Ir₆ZnGa₅ in No. 65
functional: r²SCAN
reflectivity for light of wavelength 450 nm: 46 %
reflectivity for light of wavelength 550 nm: 46 %
reflectivity for light of wavelength 633 nm: 49 %
reflectivity for light of wavelength 650 nm: 49 %

BaSrIn₂Sn₂ in No. 194
functional: r²SCAN
reflectivity for light of wavelength 450 nm: 49 %
reflectivity for light of wavelength 550 nm: 49 %
reflectivity for light of wavelength 633 nm: 48 %
reflectivity for light of wavelength 650 nm: 48 %

La₄Pd₂Sn₅ in No. 12
functional: r²SCAN
reflectivity for light of wavelength 450 nm: 46 %
reflectivity for light of wavelength 550 nm: 53 %
reflectivity for light of wavelength 633 nm: 52 %
reflectivity for light of wavelength 650 nm: 52 %

La₂ZnBi₄ in No. 115
functional: r2SCAN+rVV10
reflectivity for light of wavelength 450 nm: 50 %
reflectivity for light of wavelength 550 nm: 47 %
reflectivity for light of wavelength 633 nm: 46 %
reflectivity for light of wavelength 650 nm: 46 %